With scalar-relativistic r²SCAN, we obtain for the oxygen–rhenium neutral-atom pair in isolation (lowest-lying state found, taken as positive with the positive pole at Re) a dipole moment (0.5 Å apart) of 1.00 D, a dipole moment (0.6 Å apart) of -5.21 D, a dipole moment (0.7 Å apart) of -4.46 D, a dipole moment (0.8 Å apart) of -3.75 D, a dipole moment (0.9 Å apart) of -2.97 D and a dipole moment (1 Å apart) of -3.39 D.

Calculations on an isolated pair of neutral Ni and Te atoms (lowest electronic state found, positive if the Te end is positive) with scalar-relativistic r²SCAN yield a dipole moment (0.7 Å apart) of -0.68 D, a dipole moment (0.8 Å apart) of 0.52 D, a dipole moment (0.9 Å apart) of -0.78 D, a dipole moment (1 Å apart) of -1.64 D, a dipole moment (1.1 Å apart) of -1.24 D and a dipole moment (1.2 Å apart) of 0.23 D.

With ωB97M-V without VV10//ωB97X-D3(BJ), we obtain for gaseous CoOF (name: fluorooxocobalt) a dipole moment of 0.06 D.

With ωB97M-V without VV10//ωB97X-D3(BJ), we obtain for gaseous HfOBr2 (name: dibromooxohafnium) a dipole moment of 2.59 D.

Calculations on gaseous PtMe3(OH) (name: hydroxotrimethylplatinum) with ωB97M-V without VV10//ωB97X-D3(BJ) yield a dipole moment of 2.23 D.

With PBE0-D3(BJ), we obtain for gaseous Ti(NMe2)3(O2CH) a dipole moment of 1.07 D, a HOMO energy of -6.17 eV, a computed HOMO-LUMO gap of 5.34 eV, a zero-point energy of 707.3 kJ/mol, a standard entropy at 298 K of 582 J/(mol K) and a harmonic wavenumber of the strongest infrared band of 2976 cm-1.

With ωB97M-V without VV10//ωB97X-D3(BJ), we obtain for gaseous Sc(NCO)3 (name: tris(isocyanato)scandium) a dipole moment of 0.03 D.

With scalar-relativistic r²SCAN, we obtain for the ruthenium–tin neutral-atom pair in isolation (lowest-lying state found, taken as positive with the positive pole at Sn) a dipole moment (0.35 Å apart) of -0.93 D, a dipole moment (0.4 Å apart) of -2.52 D, a dipole moment (0.45 Å apart) of -2.68 D, a dipole moment (0.5 Å apart) of -3.48 D, a dipole moment (0.6 Å apart) of -1.12 D and a dipole moment (0.7 Å apart) of 1.45 D.

Calculations on gaseous SiCl2I2 with PBE0-D3(BJ) yield a dipole moment of 0.51 D, a HOMO energy of -7.93 eV, a computed HOMO-LUMO gap of 5.90 eV, a zero-point energy of 14.9 kJ/mol and a standard entropy at 298 K of 385 J/(mol K).

With scalar-relativistic r²SCAN, we obtain for the lithium–selenium neutral-atom pair in isolation (lowest-lying state found, taken as positive with the positive pole at Se) a dipole moment (0.8 Å apart) of 1.13 D, a dipole moment (0.9 Å apart) of 0.30 D, a dipole moment (1 Å apart) of -1.19 D, a dipole moment (1.1 Å apart) of -2.57 D, a dipole moment (1.2 Å apart) of -3.06 D and a dipole moment (1.3 Å apart) of -3.29 D.

With scalar-relativistic r²SCAN, we obtain for the zirconium–rhenium neutral-atom pair in isolation (lowest-lying state found, taken as positive with the positive pole at Re) a dipole moment (0.8 Å apart) of -3.06 D, a dipole moment (0.9 Å apart) of -2.34 D, a dipole moment (1 Å apart) of -2.63 D, a dipole moment (1.1 Å apart) of -3.10 D, a dipole moment (1.2 Å apart) of -3.48 D and a dipole moment (1.3 Å apart) of -3.70 D.

Calculations on gaseous CrCp(CO)2(NO) with PBE0-D3(BJ) yield a dipole moment of 3.30 D, a HOMO energy of -6.48 eV, a computed HOMO-LUMO gap of 4.97 eV, a zero-point energy of 293.4 kJ/mol, a standard entropy at 298 K of 439 J/(mol K) and a harmonic wavenumber of the strongest infrared band of 1863 cm-1.

With ωB97X-D3(BJ), we obtain for gaseous Al(CH2)(CH3)2 a dipole moment of 0.17 D.

With ωB97M-V without VV10//ωB97X-D3(BJ), we obtain for gaseous Ge(O)H (name: hydridooxogermanium) a dipole moment of 3.48 D.

Calculations on gaseous RhH2(hfac)(CO)2 (hfac: hexafluoroacetylacetonate) with ωB97X-D3(BJ) yield a dipole moment of 2.70 D.

With scalar-relativistic r²SCAN, we obtain for the fluorine–tantalum neutral-atom pair in isolation (lowest-lying state found, taken as positive with the positive pole at Ta) a dipole moment (1.1 Å apart) of -2.77 D, a dipole moment (1.2 Å apart) of -1.91 D, a dipole moment (1.3 Å apart) of -1.20 D, a dipole moment (1.4 Å apart) of -0.60 D and a dipole moment (1.5 Å apart) of -0.06 D.

Calculations on gaseous PtCpMe3 with PBE0-D3(BJ) yield a dipole moment of 1.57 D, a HOMO energy of -6.34 eV, a computed HOMO-LUMO gap of 6.05 eV, a zero-point energy of 511.5 kJ/mol, a standard entropy at 298 K of 453 J/(mol K) and a harmonic wavenumber of the strongest infrared band of 3042 cm-1.

With scalar-relativistic r²SCAN, we obtain for the zinc–iridium neutral-atom pair in isolation (lowest-lying state found, taken as positive with the positive pole at Ir) a dipole moment (1.4 Å apart) of 0.63 D, a dipole moment (1.5 Å apart) of 0.25 D, a dipole moment (1.6 Å apart) of -0.44 D, a dipole moment (1.8 Å apart) of -0.76 D, a dipole moment (2 Å apart) of 0.06 D and a dipole moment (2.2 Å apart) of -0.23 D.

With scalar-relativistic r²SCAN, we obtain for the gallium–silver neutral-atom pair in isolation (lowest-lying state found, taken as positive with the positive pole at Ag) a dipole moment (0.7 Å apart) of -2.16 D, a dipole moment (0.8 Å apart) of -1.82 D, a dipole moment (0.9 Å apart) of -1.30 D, a dipole moment (1 Å apart) of -0.18 D, a dipole moment (1.1 Å apart) of -0.99 D and a dipole moment (1.2 Å apart) of -0.71 D.

Calculations on gaseous BCl2(StBu) (name: (tert-butanethiolato)dichloroborane) with ωB97M-V without VV10//ωB97X-D3(BJ) yield a dipole moment of 2.77 D.

With ωB97M-V without VV10//ωB97X-D3(BJ), we obtain for gaseous Ge(NH2)3 (name: triamidogermanium) a dipole moment of 1.64 D.

With ωB97M-V without VV10//ωB97X-D3(BJ), we obtain for gaseous SnCl3(OiPr) (name: trichloro(isopropoxo)tin) a dipole moment of 2.19 D.

With ωB97M-V without VV10//ωB97X-D3(BJ), we obtain for gaseous GeCl3(SMe) (name: trichloro(methanethiolato)germane) a dipole moment of 2.38 D.

With scalar-relativistic r²SCAN, we obtain for the gallium–krypton neutral-atom pair in isolation (lowest-lying state found, taken as positive with the positive pole at Kr) a dipole moment (0.6 Å apart) of 2.17 D, a dipole moment (0.7 Å apart) of 2.91 D, a dipole moment (0.8 Å apart) of 3.41 D, a dipole moment (0.9 Å apart) of 3.92 D, a dipole moment (1 Å apart) of 4.33 D and a dipole moment (1.1 Å apart) of 4.66 D.